## interstitial O near SiO2 on Si-strained Si0.5Ge0.5(001), 2.4 Å into the amorphous SiO2 from interface 1, bonded to 2 Si at charge 0, bonded to 2 Si at charge -2, Fermi level at the VBM of Si0.5Ge0.5, against O2 molecules
HISS results
remark: one site in one model; the defect moves or rebonds away from this site; its depth differs with its charge; not checked against measurements
ΔEf, charge state -1: 1.23 eV

## initially bare amorphous InGaZnO4, then modified (O replaced by 2 F: 0.9 per nm²), recoil ejection of InF from the surface, kick along the outward normal to the group InF as a whole with ligands that it shared with its neighbours, which has 3 In-O and 1 F-Ga bonds to the surface and whose In lies 1.10 Å below the highest atom, 1.16 nm² cell at 0 K, one trajectory after a recoil of 13.1 eV
r2SCAN molecular dynamics results
remark: a learned potential made the glass
vertical displacement of InF at 132.43 fs: 3.52 angstrom
vertical displacement of InF at 174.42 fs: 4.00 angstrom

## an O vacancy near the interface of SiO2 on relaxed Si0.25Ge0.75(001), 4.0 Å into the amorphous SiO2 from interface 1, at a site bonded to 2 Si, Fermi level at the VBM of Si0.25Ge0.75, against O2 molecules
HISS results
remark: one site in one model; not converged with the cell's size; not checked against measurements
ΔEf, charge state +2: 9.18 eV

## hydrolytic cleavage of the silicon–oxygen bond of the SiGe model compound Si(GeH3)3-OH by H2O in an aqueous medium, +3 explicit H2O, pure H2O, associative
PBE0-D3(BJ)/SMD//B3LYP-D4 results
remark: this method missed its lab check
ΔG of the reactant complex vs. separated reactants (25 °C): 8.5 kJ mol⁻¹
G_rel of the intermediate (adduct, 25 °C, separated reactants as reference): 79.2 kJ mol⁻¹
product-complex free energy at 25 °C, referenced to the free reactants: 6.5 kJ mol⁻¹

## the reaction HCOOH* → HCO* + OH* on Ru(10-15) precovered with 2.4 Me-amd per nm², 1.69 nm² cell, Me-amd: N,N'-dimethylacetamidinate
rev-vdW-DF2 results
remark: not checked against measurements; an adsorbed state may be short-lived
reaction energy with each species adsorbed separately: -1.09 eV

## (0001) surface of AlN with three fluorine atoms for every four outermost aluminum atoms, Br atom (bonded to Al of the surface; accepting an H bond from F) of reacted HBr (split into Br (on Al) and H (on F)), θ = 1.00 nm⁻²
r2SCAN+rVV10 results
remark: the slab has an unscreened polarization field; other products may be lower
length of the Br-Al bond to the substrate: 2.38 angstrom
H···acceptor distance of the hydrogen bond accepted from F: 1.84 angstrom
height along the surface normal, measured from the adsorbate-free slab's topmost heavy atom: 0.6 angstrom

## bare rhodium (111) substrate, band of the umbrella of CH3 bonded to two Rh (one mode per cell) at the reacting site after the step OMe* → O* + CH3* (earlier: OMe is adsorbed alone), in-plane cell area of 1.0 nm²
r2SCAN+rVV10 results
remark: such values missed their lab check in r2SCAN+rVV10; the product may have lower forms
harmonic normal-mode frequency: 1271 1/cm
harmonic frequency with H replaced by D: 952 1/cm

## amorphous SiO2 of ordinary density, built by bond switching, reaction Si-O + H2 → Si-H + H-O of one molecule with one Si-O bond, at one 1.62 Å bond picked for a low transition state, with the attacked Si bonded to 4 O, and the leaving O to 2 Si at an angle of 122° to the bond, in the product
r2SCAN+rVV10 results
remark: the glass is a bond-switching model; the attacked bond doesn't fully break
Bader charge on Si at the site of attack: 3.15 e
q_Bader(leaving O): -1.53 e
atoms-in-molecules (AIM) net charge of the molecule's attacking hydrogen: -0.67 e
transferred-H Bader charge: 0.70 e

## short-circuited SrRuO3/PbTiO3/SrRuO3 (001) capacitor with a tetragonal P4mm film and RuO2-terminated electrodes, 17 cation planes thick, ending in PbO, cubic perovskite SrRuO3 strained to fit the film, abrupt single-domain model, with La in place of all the outermost cations at its top interface, polarized away from the top interface, reached by spontaneous reversal from the opposite polarity
TASK on r2SCAN+rVV10 geometries results
remark: not checked against measurements; sensitive to spin; carriers spilled into the film in r2SCAN+rVV10, so barriers and fields reflect a pinned band edge, not the interface
out-of-plane electric field E_film (negative if opposed to the polarization P): -2.9 MV/cm

## bare Mo(110) slab, surface Mo atom (bonded to 10 Mo, and to N of the adsorbate; 0.2 Å above the adsorbate-free surface's top heavy atom) beside intact adsorbed HfCp(NMe2)3, θ = 0.89 nm⁻²
r2SCAN ΔSCF on r2SCAN+rVV10 geometries results
remark: its lab check passed, but had no case like this; partly dissociated, with a bond stretched by over 18%
Mo 3d5/2 core-level binding energy (CLBE, Fermi-level reference, aligned to one measured peak): 227.79 eV
Mo 3d5/2 chemical shift referenced to the substrate's own Mo 3d5/2 line: -0.11 eV
initial-state contribution to the Mo 3d5/2 core-level shift relative to the substrate peak: 0.01 eV
relaxation contribution to the Mo 3d5/2 chemical shift with respect to the substrate peak: -0.12 eV

## reaction Ir(MeCp)(cod)* + O* → Ir(cyclo[CCH2CH2CHCHCH2CH2CH])(MeCp)* + OH* on Ir(100), cod: 1,5-cyclooctadiene
RPBE//rev-vdW-DF2 results
remark: this method puts whole depositions too far uphill; an adsorbate's ring lies on the surface, and has nearly left its metal
reaction energy with each species adsorbed separately: -2.07 eV

## monoclinic ZrO2(001) after fluorination, with 7.5 bridging F per nm², recoil ejection of ZrF from the surface, kick away from the surface along its normal, on ZrF as a whole incl. bridging ligands, 4 Zr-O, 1 Zr-F and 1 F-Zr anchoring bonds, Zr 1.14 Å below the topmost atom, 1.07 nm² cell, 0 K
r2SCAN results
mean length of its Zr-O bonds to the surface before the kick: 2.07 angstrom
length of the Zr-F bond anchoring it to the surface prior to recoil: 2.14 angstrom
length of the F-Zr bond anchoring it to the surface prior to recoil: 2.14 angstrom
d(Zr-F) within the group, prior to the kick: 2.11 angstrom
pre-recoil total Bader charge of the fragment: 1.91 e
QTAIM charge of the kicked Zr atom prior to the kick: 2.66 e

## slab model of the tetragonal HfO2 (101) surface (P42/nmc, free-standing, 6 cation layers), (hkl) on the 3.6 × 3.6 × 5.2 Å cell, 2 H2O taken up per face, 2 Gd replacing Hf plus 1 O vacancy per 45 Å² in-plane cell, dopants in the mid-film layers
r2SCAN+rVV10 results
remark: not checked against measurements; the doped film is only metastable; sensitive to the arrangement of H; its sign can depend on which middle layer the dopants took
vacuum-level offset relative to its undoped value (high-E_vac face minus low-E_vac face, labelled prior to doping): 0.83 eV

## amorphous GaZnO_x (Ga/Zn = 1/2), O atom (neighbours Ga at 1.93 Å (which has 3 O), Zn at 1.94 Å (4 O), Zn at 1.99 Å (4 O), Zn at 2.04 Å (3 O); 2.41 Å from the defect) at an O vacancy holding two H (charge 0; as two H on metals; the missing O was bonded to 1 Ga and 3 Zn; nearest metals Ga at 1.7 Å, Zn at 2.2 Å, Zn at 2.4 Å, Zn at 2.5 Å and Zn at 3.3 Å)
r2SCAN results
remark: such values missed their lab check; a learned potential made the glass; includes a lasting rearrangement of the glass
nuclear quadrupole coupling constant C_Q of ¹⁷O: -2.41 MHz
electric field gradient asymmetry parameter: 0.35

## β-Si3N4, vanadium at the Si position, charge q = -1, electron spin 1, symmetry ≈ Cs
HSE06 results
total spin population on the N atoms: 0.13 electrons
total spin population on the Si atoms: 0.06 electrons
total spin population on the V atoms: 1.81 electrons

## α-Al2O3 (space group R-3c, rhombohedral), Ni interstitial (Ni_i), total magnetic moment 1 μB for q = +1 and 0 μB for q = 0
DD-r2SCAN results
remark: such values missed their lab check
vertical emission energy for recombination of a conduction band electron with the defect in charge state +1: 0.20 eV
E_abs for electron photoemission to the conduction band from q = 0 (vertical): 4.76 eV
vertical emission energy for radiative hole capture at charge state 0: 5.39 eV
vertical valence-band-to-defect transition energy, initial charge +1: 9.95 eV

## amorphous mixed oxide of indium, gallium and zinc in the atomic proportions 2:1:1, O atom (bonded to 1 In, 1 Ga and 2 Zn; 3.03 Å from the defect) at an O vacancy holding one H (charge -1; as H on metal; the missing O was bonded to 3 In and 1 Zn; nearest metals In at 1.8 Å, In at 2.1 Å, Zn at 2.2 Å, In at 2.3 Å and Ga at 3.2 Å)
r2SCAN results
remark: not checked against measurements; a learned potential made the glass; it may ionize in a larger cell; metals trap two of the electrons, and in HSE06 such forms are almost never as stable as charge +1; without the cell's charged background, about 0.2 eV higher per unit of positive charge; with the core hole its sign may differ
O 1s BE shift (initial state only) vs. mean O BE of the defect-free film: 0.41 eV
O 1s binding energy shift in the initial-state approximation, relative to the same atom without the defect: 0.25 eV

## O3 on fluorinated hex-La2O3(0001), 15.0 F per nm², non-dissociative adsorption, θ = 0.83 nm⁻²
r2SCAN+rVV10 results
remark: not checked against measurements; one of several forms of this termination; the surface is metastable, as it has a lower form; a bond of the surface opens
adsorption energy, negative when adsorption is favourable: -0.72 eV

## reaction Hf(CpH)Cl* → Hf(CpH)* + Cl* on Hf/N-terminated HfN(100)
RPBE//rev-vdW-DF2 results
barrier height from the adsorbed reactant to the transition state: 0.89 eV

## dissociation of adsorbed SiBr(CH3)2 into adsorbed Si(CH3)2 and Br on W(110)
rev-vdW-DF2 results
remark: not checked against measurements
reaction energy with each species adsorbed separately: -3.06 eV

## perovskite BaTiO3 with 1 Ba replaced by Cd in a supercell of 8 formula units, stress-free, space group Amm2, pseudocubic axes a ≤ b ≤ c
PBEsol results
remark: not checked against measurements; functionals give different space groups; the cell is polar, so this may be a frozen ferroelectric's response; includes local shifts around the defects
ionic polarization calculated from formal charges: 28.4 μC cm⁻²

## clean InAs(110) surface, reaction AsH2C(CH3)3(g) → AsHC(CH3)3* + H* (dissociative adsorption; AsHC(CH3)3 goes to the In atom and H to the As atom) at two bonded surface atoms (bare In and bare As), A = 1.57 nm² per surface cell
transition-state theory on HSE06-D3(BJ)//r2SCAN+rVV10 results
remark: r2SCAN+rVV10 missed its lab check on barriers
log10 k_ads→TS (k in s⁻¹) at 400 °C: 3.5
log10 k_ads→TS (k in s⁻¹) at 550 °C: 5.2
log10 k_ads→TS (k in s⁻¹) at 700 °C: 6.4

## homogeneous gas-phase protolytic reaction between SiF4 and HN(CH3)2 producing SiF3N(CH3)2 and HF
CCSD(T)//ωB97X-D3(BJ) results
remark: the same calculation in ωB97M-V missed its lab check on activation energies
ΔH‡ (298 K, singlet path, vs. separated reactants): 94.5 kJ mol⁻¹

## α-Ga2O3 (space group R-3c, rhombohedral), Ce at the Ga position (CeGa)
HSE06 results
d_min(Ce–O), q = +2: 2.08 angstrom
Δr(Ce) from the lattice site, q = +2: 0.30 angstrom
d_min(Ce–O), q = +1: 2.09 angstrom
Δr(Ce) from the lattice site, q = +1: 0.28 angstrom
d_min(Ce–O), q = 0: 2.17 angstrom
Δr(Ce) from the lattice site, q = 0: 0.42 angstrom